DFT results

According to DFT-r2SCAN, Dy3NiSi2 (Pnma) has a ΔEf of -0.82 eV atom⁻¹.
At the DFT-r2SCAN level, SrPdIO6 (C2) shows a ΔEf of -1.11 eV atom⁻¹.